## C₂N₂O in Cmce, No. 64
DSH results
theoretical minimum direct band gap: 9.714 eV